{"formula": "LaOSe", "sg": "Cmce", "xc": "HSE06+D3", "formation energy from the elements [eV/atom]": -2.83}